DFT results

Rh₂Co₃Ni (P3m1), (11-20)-oriented surface, slab thickness = 3.9 Å
functional: HSE06
calculated E_gap: 0.0 eV

Ta3Mo2Rh (Cmmm), (010) surface, 20.1 Å film
functional: vdW-DF-cx
remark: doubtful: it includes the strain energy of another functional's geometry
surface energy γ: 3.7 J/m2

Ru4Pd2Ni2Si5Ge3 (Cm)
functional: HSE12
DOS within ~0.4 eV of E_F: 0.167 states/eV per atom
energy of mixing ΔE_mix (reference states: Ru₂PdNiGe₄ and Ru₂PdNiSi₄, both in space group Pm): 14.40 meV per atom

palmierite-type barium orthovanadate, Ca(Ba) (6-fold site), dopant: Ca, 16.7%
functional: HSE06
unit cell dimension a: 5.754 Å
unit-cell parameter c: 20.98 Å
average of the 6 shortest interatomic distances from the doping site: 2.558 Å
relative change in mean atomic volume: -2.676 %

Ti₂MoAu (Fm-3m), (110)-oriented surface, slab thickness = 6.7 Å
functional: optB88-vdW
remark: doubtful: it includes the strain energy of another functional's geometry
surface energy γ: 2.1 J/m2

CoPd3Zr2Si4 (C222)
functional: PBEsol
DOS within ~0.4 eV of E_F: 0.541 states/eV per atom
spin polarization near the Fermi level: 2.40 %
G_VRH: 74.67 GPa
Hill Young's modulus E_H: 196.6 GPa
highest Gamma-point phonon wavenumber of the calculated cell: 524.5 cm⁻¹
largest local magnetic moment (spin contribution): 0.642 Bohr magnetons

Sr3NbAl2O9 (P-3m1)
functional: HSE06
B_0: 176 GPa

NiFe, (110) film, about 10 Å thick ({110} on the underlying cubic axes), with Co for the outermost Fe
functional: PBEsol
DOS within ~0.2 eV of E_F: 1.123 states/eV per atom
spin polarization near the Fermi level: -69.09 %
largest local magnetic moment (spin contribution): 2.614 Bohr magnetons

Cd₂HgTe₃ (Pmn2₁), (100)-oriented surface, slab thickness = 9.2 Å
functional: PBEsol
EA: 4.0 eV

La₅As₄Bi (I4/mmm), (110)-oriented surface, slab thickness = 12.4 Å
functional: r²SCAN+SOC
work function: 3.6 eV

Rh2ZnB (P21/m), neutral Zn vacancy, 32-atom cell
functional: r²SCAN+SOC
DOS within ~0.4 eV of E_F: 0.410 states/eV per atom

cubic spinel zinc gallium oxide, Rh(Zn), dopant: Rh, 25%
functional: TASK
calculated widest band gap in the vicinity of the Fermi level: 1.677 eV
calculated occupied-unoccupied gap: 1.677 eV